| crystal | space group | system | theory | mean distance from the doped site to its 10 nearest neighbours [Å] | change in volume per atom [%] |
|---|---|---|---|---|---|
| ScPdSn | P-62c | cadmium-for-palladium substitution (10-fold site), 1 in every 12 substituted | r²SCAN | 2.998 | 1.291 |